r2SCAN meta-GGA gives B4CaIr4Mg in F222, #22 a net magnetic moment of 0.0 μB/atom.
r2SCAN meta-GGA gives ILi in P63/mmc, #194 a net magnetic moment of 0.0 μB/atom.
DFT (PBE) predicts that AlCrGe in Fdd2, #43 has a net magnetic moment of 0.3 μB/atom. In experiments on AlCrGe (TiSi2 type, Fddd), the saturation moment per atom is 0.137 μB (5 K, spontaneous moment).
DFT (PBE) gives Au2CsSc2 in I4/mmm, #139 a net magnetic moment of 0.0 μB/atom.
r2SCAN meta-GGA gives F6NaP in P-31c, #163 a net magnetic moment of 0.0 μB/atom.
r2SCAN meta-GGA gives NaVTeO6 in P21 a net magnetic moment of 0.0 μB/atom.
r2SCAN+rVV10 predicts that skippenite (Bi2Se2Te) has a net magnetic moment of 0.0 μB/atom.
r2SCAN meta-GGA gives Ba4Cu3O9Sn in Pm-3n, #223 a net magnetic moment of 0.0 μB/atom.
r2SCAN+rVV10 predicts that K2HgBr4 in Fd-3m has a net magnetic moment of 0.0 μB/atom.
HSE06 hybrid DFT predicts that CsAuC2 in P4/mmm has a net magnetic moment of 0.0 μB/atom.
DFT (PBE) predicts that ThO2 in P4/nmm has a net magnetic moment of 0.0 μB/atom.
r2SCAN+D4 gives C3H6P2O3 in Pmn21, #31 a net magnetic moment of 0.0 μB/atom.
r2SCAN+rVV10 predicts that BrEu2F3 in P-3m1, #164 (remark: the magnetic order is undecided) has a net magnetic moment of 2.3 μB/atom.
r2SCAN+rVV10 predicts that Ba2KS4Sc in Cmmm, #65 has a net magnetic moment of 0.0 μB/atom.
DFT (PBE) predicts that Cs4SiTe4 in I-42m, #121 has a net magnetic moment of 0.0 μB/atom.
DFT (PBE) gives AsGaS2Zr2 in P-4m2, #115 a net magnetic moment of 0.0 μB/atom.
r2SCAN meta-GGA predicts that Gd5O16Rb17 in P-1, #2 (remark: the magnetic order is undecided) has a net magnetic moment of 0.0 μB/atom.
r2SCAN meta-GGA predicts that Ca3Cu3Ge4 in Cmcm, #63 has a net magnetic moment of 0.0 μB/atom.
r2SCAN+rVV10 gives FLi3Te in Pm-3m, #221 a net magnetic moment of 0.0 μB/atom.
DFT (PBE) predicts that I2NbO in C2, #5 has a net magnetic moment of 0.0 μB/atom.
DFT (PBE) gives H2MgRh7 in P4/mmm, #123 a net magnetic moment of 0.0 μB/atom.
DFT (PBE) gives AlLiMg2S4 in Pmn21, #31 a net magnetic moment of 0.0 μB/atom.
r2SCAN meta-GGA predicts that HNZr in R-3m, #166 has a net magnetic moment of 0.0 μB/atom.
r2SCAN meta-GGA gives ClO4Rb in P42/nmc, #137 a net magnetic moment of 0.0 μB/atom.
r2SCAN meta-GGA gives LaLi3O in Cmcm, #63 a net magnetic moment of 0.0 μB/atom.
r2SCAN+rVV10 gives Cl4LiTi in I-4m2, #119 a net magnetic moment of 0.0 μB/atom.
r2SCAN meta-GGA predicts that RbReN2S in Pbcm has a net magnetic moment of 0.0 μB/atom.
DFT (PBE) gives As2BaZn2 in P-3m1, #164 a net magnetic moment of 0.0 μB/atom.
DFT (PBE) predicts that BKO4Si in P63, #173 has a net magnetic moment of 0.0 μB/atom.
r2SCAN+U predicts that Ca2Ni5O8 in C2/m, #12 has a net magnetic moment of 0.3 μB/atom.
DFT (PBE) gives hexagonal Pd2Si a net magnetic moment of 0.0 μB/atom.
r2SCAN meta-GGA gives B2Ir3Mg in P6/mmm, #191 a net magnetic moment of 0.0 μB/atom.